Simulation summary

| Formula | Symmetry | Functional | Permittivity at 633 nm (ε1) | Permittivity at 633 nm (ε2) |
|---|---|---|---|---|
| tetragonal intermetallic Ni4Cu5 | I4/mmm | DFT (r2SCAN) | -9.7 | 17 |